Calculated properties

* C18H10CrN2O6 (P-1): r2SCAN+rVV10 Bader volume averaged over N sites 10.8 Å3, Bader volume averaged over H sites 6.3 Å3, Bader volume averaged over Cr sites 7.9 Å3, Bader volume averaged over C sites 10.3 Å3, Bader volume averaged over O sites 18.8 Å3
* YInMo2O8 (P-3m1, No. 164): r2SCAN+U Bader volume averaged over Y sites 12.7 Å3, Bader volume averaged over In sites 27.6 Å3, Bader volume averaged over Mo sites 11.3 Å3, Bader volume averaged over O sites 19.3 Å3
* Sr2NiWO6 (I4/m, No. 87): r2SCAN+U effective mass of electrons 3.10 m₀
* Ru3PdGa4 (Pmmm, No. 47): DFT-r2SCAN perceptual lightness L* 74, a* 0.00, CIELAB b* -1, C* (CIELAB color) 1
* TlYCrBr6 (C2, No. 5): r2SCAN+U+rVV10 formation energy -1.46 eV per atom
* Na2MnTe3 (C2/m, No. 12): r2SCAN+rVV10 Mn atomic magnetic moment μ(Mn) 3.71 μ_B
* AcIrF7 (P21, No. 4): DFT-r2SCAN net magnetic moment μ 0.11 μ_B/atom
* LaPdAg (P-62m, No. 189): DFT-r2SCAN plasma energy 3.54 eV, root mean square (RMS) electron velocity on the Fermi surface 4.51 ×10⁵ m/s, ρ0λ product 19.0 ×10⁻¹⁶ Ω m², smallest intraband plasma frequency 3.42 eV, largest principal plasma frequency 3.76 eV, product of bulk resistivity and mean free path (ρ0λ) along the optimal axis 17.3 ×10⁻¹⁶ Ω m²
* V6FeCo (P4/mmm): DFT-r2SCAN electronic density of states at the Fermi level N(EF) 0.53 per eV per atom
* CrPd6Cu2 (C2/m): DFT-r2SCAN partial DOS of Cr 3d states at EF per eV and Cr atom 1.23, partial DOS of Pd 4d states at EF per eV and Pd atom 0.93, partial DOS of Cu 3d states at EF per eV and Cu atom 0.23
* K3Na(SeO4)2 (C2/c, No. 15): DFT-r2SCAN elastic constant C44 17.8 GPa, elastic constant C55 16.3 GPa, elastic constant C66 22.8 GPa, elastic constant C15 2.6 GPa, elastic constant C25 0.6 GPa, elastic constant C35 1.1 GPa
* SrPd2SbAs (P4/nmm, No. 129): DFT-r2SCAN bulk modulus K 89 GPa
* CuPdSe (C2/m, No. 12): DFT-r2SCAN average interband dielectric loss factor ε″ over the 800–2500 nm band 24
* Zr5VRu4 (P4/mmm): DFT-r2SCAN mean Bader effective charge QB of Zr 1.42 e, mean Bader effective charge QB of V -0.57 e, mean Bader effective charge QB of Ru -1.63 e
* Cs2KCuF6 (Fm-3m): DFT-r2SCAN hull distance 0.0 meV atom⁻¹, atomization energy per atom 3.74 eV per atom, density ρ 4.47 g cm⁻³
* C17H14ClN3O4 (C2/c, No. 15): r2SCAN with spin–orbit coupling SOC-corrected r2SCAN band gap 3.07 eV